{"formula": "GaAuSr4", "sg": "#123", "xc": "DFT (PBEsol)", "density of states within about 0.2 eV of the Fermi level [states/eV per atom]": 0.913, "shear modulus (Hill average) [GPa]": 13.14, "Young's modulus (Hill average) [GPa]": 33.02, "elastic constant C11 [GPa]": 52.53, "elastic constant C12 [GPa]": 10.86, "elastic constant C13 [GPa]": 13.87}
{"formula": "In4AuRh", "sg": "#123", "case": "(101)-oriented surface, 11.1 Å slab", "xc": "HSEsol", "density of states within about 0.2 eV of the Fermi level [states/eV per atom]": 0.420}
{"formula": "V3Ti", "sg": "#225", "case": "neutral antisite vanadium on the titanium sublattice, V-rich environment, 32 atoms per supercell", "xc": "DFT (LDA)", "remark": "doubtful: it includes the strain energy of another functional's geometry", "defect formation energy [eV]": 0.2}
{"formula": "ordered Cs0.5Rb0.5LaO2", "sg": "#187", "case": "(11-20)-oriented surface, 9.3 Å slab", "xc": "HSEsol", "calculated smallest direct gap [eV]": 2.617}
{"formula": "GaZnNO", "sg": "#26", "case": "(010)-oriented surface, 16.7 Å slab", "xc": "DFT (r2SCAN)", "electron affinity [eV]": 4.5}
{"formula": "Cu6AgIr", "sg": "#123", "xc": "GAM", "density of states within about 0.4 eV of the Fermi level [states/eV per atom]": 0.537}
{"formula": "B2 NiAl", "sg": "Pm-3m", "case": "Pt substituting for Al, 1 in 16", "xc": "WC", "density of states within about 0.4 eV of the Fermi level [states/eV per atom]": 0.444}
{"formula": "Zr6MnPb2", "sg": "P-62m", "xc": "DFT (PBEsol)", "bulk modulus [GPa]": 107}